First-principles data

With r2SCAN+U, we obtain for H5NO7Se2V [P2_1/m, no. 11] a magnetic moment of 0.0 μB/atom.
Calculations on CrO2Cl2 [P21] with r2SCAN+rVV10 yield an average QTAIM atomic volume of Cr of 7.9 Å3, an average QTAIM atomic volume of Cl of 30.2 Å3 and an average QTAIM atomic volume of O of 17.0 Å3.